compound; case; functional; remark; change in the top-interface n-type Schottky barrier height relative to the unmodified interface [eV]
a shorted capacitor of wurtzite Al0.67Sc0.33N (0001) between Ti-ended TiN(111) electrodes; 8 cation planes thick, ordered alloy with zigzag chains of the rarer cation, rock-salt TiN strained to fit the film, single domain, with Al in place of the metal of the electrode's first plane at its top interface, polarized toward the top interface; r2SCAN+rVV10; "not checked against measurements; the electrode is strained by up to 5.6%"; -0.14
short-circuited TiN(111)/Hf0.5Zr0.5O2(001)/TiN(111) capacitor with a polar Pca2_1 film and Ti-terminated electrodes; t = 8 cation planes, cation-ordered alloy, rock-salt TiN strained to lattice-match the film, sharp single-domain model, P measured from the cubic fluorite phase, Al substituted for the electrode metal in its first plane at the top interface, P directed toward the top interface; TASK on r2SCAN+rVV10 geometries; "not checked against measurements; electrons in the film probably pin an interface's barrier; the film became distorted at an interface; the reference film became distorted at an interface"; -0.13
a shorted capacitor of wurtzite Al0.67Sc0.33N (0001) between Mo(110) electrodes; 8 cation planes thick, ordered alloy with zigzag chains of the rarer cation, bcc Mo strained to fit the film, single domain, with Ti in place of the metal of the electrode's first plane at its top interface, polarized away from the top interface; r2SCAN+rVV10; not checked against measurements; -0.57
short-circuited W(110)/Pca2_1-Hf0.5Zr0.5O2(001)/W(110) heterostructure; 8-cation-plane ordered-alloy film, bcc W electrodes strained to the film's in-plane lattice, abrupt monodomain model, P referenced to cubic fluorite, top electrode's interfacial plane replaced by Ru, polarization directed away from the top interface; r2SCAN+rVV10; not checked against measurements; 0.40